Calculated properties

| crystal | symmetry | system | method | work function [eV] |
|---|---|---|---|---|
| CsTi2TaS6 | P6_3/mcm | (11-22) surface plane | r2SCAN | 4.2 |
| CaSiTe3 | R-3 | (01-15) surface plane | r2SCAN+rVV10 | 5.4 |
| NbPt5Si2 | P4/mcc | (102) surface plane | r2SCAN+rVV10 | 5.0 |
| CsPt2Sn | P6_3/mmc | (0001) surface plane | r2SCAN | 1.6 |